Simulation summary

Crystal; Case; Method; Mean distance to the nearest neighbour [Å]; Height between the outermost atoms [Å]; Shortest distance from Zr to its first shell of neighbours [Å]; Longest distance from Zr to its first shell of neighbours [Å]
Zr2Se3S; sheet, +3% biaxial strain in its plane; GGA-PBEsol; 2.630; 3.096; 2.565; 2.714